First-principles data

crystal & symmetry & experiment & method & formation energy per atom [eV per atom] \\
\hline
tetragonal Mg$_3$Hg & I4/mmm, tetragonal & Mg3Hg (phase not stated): formation enthalpy -84.5 kJ/mol, or -0.219 eV/atom (298 K, Knudsen effusion mass spectrometry) & DFT (r2SCAN) & -0.12 \\
monoclinic TeCl & C2/m, monoclinic & - & r2SCAN+D4 & -0.47 \\
monoclinic Y$_2$AlNbO$_7$ & Cm, monoclinic & - & DFT (r2SCAN) & -3.45 \\
orthorhombic BeNH & Pmn2$_1$, orthorhombic & - & DFT (r2SCAN) & -0.80 \\
orthorhombic RbBa$_2$LuS$_4$ & Cmmm, orthorhombic & - & r2SCAN+rVV10 & -2.24 \\
CaCN2 & P63/mmc & CaCN2 (R-3m): formation enthalpy -84 kcal/mol (298 K) & DFT (r2SCAN) & -1.02 \\
rhombohedral Li$_3$Pt$_2$F & R-3m, rhombohedral & - & r2SCAN+rVV10 & -1.43 \\
orthorhombic Cu$_2$Mg(BO$_3$)$_2$ & Pnnm, orthorhombic & - & DFT (r2SCAN) & -1.94 \\
orthorhombic LiBiO$_2$ & Ibam, orthorhombic & - & DFT (r2SCAN) & -1.60 \\
SrPdP & P63/mmc & - & DFT (r2SCAN) & -1.12 \\
hexagonal Y$_2$Tc$_3$Ru & P6$_3$/mmc, hexagonal & - & DFT (r2SCAN) & -0.24 \\
Hg3(BO3)2 & R-3c & - & DFT (PBEsol) & -1.33 \\
rhombohedral PtAuAl$_4$ & R-3m, rhombohedral & - & DFT (r2SCAN) & -0.73 \\
orthorhombic Zr$_2$HI$_3$Br$_3$ & Amm2, orthorhombic & - & optB86b-vdW & -1.00 \\
tetragonal Tm$_2$MgGe$_2$ & P4/mbm, tetragonal & - & DFT (r2SCAN) & -0.85 \\
Heusler Ru2TiGa & Fm-3m & - & DFT (r2SCAN) & -0.68 \\
hexagonal Ca$_4$Yb & P6$_3$/mmc, hexagonal & - & r2SCAN+rVV10 & 0.02 \\
rhombohedral Pd$_2$Cu$_2$Zn$_3$Sn & R-3m, rhombohedral & - & r2SCAN+rVV10 & -0.28 \\
orthorhombic CsAc$_2$CuSeS$_3$ & Cmcm, orthorhombic & - & DFT (r2SCAN) & -1.91 \\
cubic WAl$_4$ & Im-3m, cubic & - & DFT (r2SCAN) & 0.03 \\
tetragonal LiRhH & P4/mmm, tetragonal & - & vdW-DF-cx & -0.17 \\
orthorhombic MgTiO(PO$_4$)F & P2$_1$2$_1$2$_1$, orthorhombic & - & DFT (r2SCAN) & -3.01 \\
orthorhombic ZnInPS & Pmn2$_1$, orthorhombic & - & hybrid DFT (HSE06) & -0.61 \\
LiYCl4 & P4/nbm & - & r2SCAN+D4 & -2.46 \\